[DFT-r2SCAN] Bi3Cs4N4Sb (Cm): calculated bandgap = 0.00 eV
[DFT-HSE06] Na3TeF (Pm-3m), -0.8% biaxial strain in the (001) plane: calculated bandgap = 3.17 eV
[DFT (LDA)] Ba3O8Ta2 (R-3m): calculated bandgap = 4.33 eV
[DFT-HSE06] Hf3TaC2N2 (Cmmm), on the lattice of Hf3ZrC2N2: calculated bandgap = 0.00 eV